DFT results

According to rev-vdW-DF2, an ordered monolayer of the aminosilane C10H12F5NSi (O-H* + R-SiMe2(NMe2) → O-SiMe2R* + HNMe2, R = pentafluorophenyl) on α-quartz SiO2(0001) with 9.7 geminal silanols per nm² (1.95 molecules per nm², 2 per cell) (remark: this kind of calculation missed its lab check; such tilts were far too large) has a mean θ_tilt (tail axis to surface normal) of 50.5 deg.
At the rev-vdW-DF2 level, an ordered monolayer of the sulfonic acid C6H6O3S (R-SO3H → RSO3* + ½ H2, R = phenyl) on pristine Al(111) (4.84 molecules per nm², 2 per cell) (remark: this kind of calculation missed its lab check; such tilts were far too large) shows a mean θ_tilt (tail axis to surface normal) of 14 deg.
According to rev-vdW-DF2, an ordered monolayer of the thiol C11H22S (R-SH → RS* + H*, R = undec-10-enyl, H* on a surface anion) on uncovered (110) surface of TiO2 with the rutile structure (5.23 molecules per nm², 2 per cell) (remark: this kind of calculation missed its lab check; sensitive to the slab's thickness; such tilts were far too large; not every molecule is bonded to the surface; protons moved, so the layer isn't quite the equation's product) has a mean θ_tilt (tail axis to surface normal) of 27.5 deg.